PBEsol run on orthorhombic AlGaO3(100) (Pmn21), 6.1-Å-thick slab (remark: doubtful: the cells may differ in a second way, such as a distortion that only some of them made, so their differences needn't come from the stated change) finished: ionization potential (IP) = 7.01 eV
HSE06@PBE run on orthorhombic C2Li4N3P(110) (Amm2), 8.0-Å-thick slab finished: ionization potential (IP) = 5.48 eV
HSE06@PBE run on orthorhombic Al2As2GaP(010) (Imm2), 6.0-Å-thick slab finished: ionization potential (IP) = 5.77 eV
PBE+D4 run on orthorhombic HILi2O(001) (Pnma), 13.0-Å-thick slab finished: ionization potential (IP) = 5.80 eV
PBE run on orthorhombic tridymite (O2Si) (C2221), (110) face, 8.8-Å-thick slab finished: ionization potential (IP) = 7.14 eV [experiment: O2Si (amorphous): ionisation energy = 9.4 eV]
PBE0@PBE run on tetragonal GeO4Si(110) (I41md), 4.3-Å-thick slab finished: ionization potential (IP) = 10.43 eV
r2SCAN run on zabuyelite (Li2CO3) (C2/c), (001) surface, 11.2 Å film finished: ionization potential (IP) = 6.47 eV
r2SCAN+D4 run on IK, (001) surface slab, film thickness ~10 Å finished: ionization potential (IP) = 5.95 eV